Simulation summary

Compound  Space group  Case  Method  Remark  Result  measured
6H-SiC  P63mc  -  r2SCAN  -  calculated largest Eg near the Fermi energy 2.386 eV; calculated HOMO-LUMO energy gap ΔEHL 2.386 eV  band gap = 3.05 eV (6H, 298 K)
silver tetracyanoborate (AgBC4N4)  P-43m  Y_{Ag}, 1 in 4  DD-r2SCANH  -  calculated largest Eg near the Fermi energy 5.216 eV; calculated HOMO-LUMO energy gap ΔEHL 2.093 eV; net spin magnetic moment per cell 2 μ_B; maximum atom-resolved spin moment 0.349 μ_B  -
InAlN2  P3m1  neutral Al-on-In antisite, 36-atom cell  PBEsol  -  calculated largest Eg near the Fermi energy 1.103 eV; calculated HOMO-LUMO energy gap ΔEHL 1.103 eV  Al0.5In0.5N (alloy, wurtzite, P63mc): optical gap = 2.56 eV (film, sputtered on sapphire, degenerate n-type 10^20-10^21 cm-3, Burstein-Moss shifted)
Cs2LuAgCl6  Fm-3m  neutral Vac_{Ag}, 40-atom cell  RS-DDH  doubtful: the k-mesh, or the interpolation on it, may be too coarse  calculated largest Eg near the Fermi energy 5.500 eV  -